Calculated properties

r2SCAN run on monoclinic iron tetrafluoride (P2_1/c) finished: shear modulus μ = 14 GPa, Young's modulus E = 35 GPa
r2SCAN run on Ni9Se2S4 (P321) finished: shear modulus μ = 59 GPa, Young's modulus E = 153 GPa
PBEsol run on tetragonal ZnNi5Co6 (P4/mmm) finished: shear modulus μ = 106 GPa, Young's modulus E = 275 GPa
r2SCAN run on hexagonal MnMgB4 (P6/mmm) finished: shear modulus μ = 131 GPa, Young's modulus E = 310 GPa